{"formula": "MgZnHgO3", "sg": "P2/m", "case": "-1% uniaxial strain along [001]", "xc": "DFT (r2SCAN)", "computed direct gap Eg,dir [eV]": 1.335}
{"formula": "BaO", "sg": "F4̄3m", "xc": "DD-RSH-CAM", "computed direct gap Eg,dir [eV]": 6.286, "measured": "BaO (NaCl type, Fm-3m): smallest direct gap = 3.98 eV (single crystal, 2 K, direct gap at X point)"}